Calculated properties

| Crystal | System | Functional | Remark | ΔG‡ at 25 °C (maximum rise in G from the reactants or any prior minimum) [kJ/mol] |
|---|---|---|---|---|
| aqueous cleavage of the Si-N bond of Si(SiH3)(NH2)2-NHSiH3 (a cluster model of silicon-rich nitride) by HF | 3 additional explicit water molecules, 1 M etchant, associative pathway, not the lowest path found | ωB97M-V/SMD//B3LYP-D4 | this method missed its lab check; ωB97M-V's Si-N barriers are far below those from measured etch rates | 74.5 |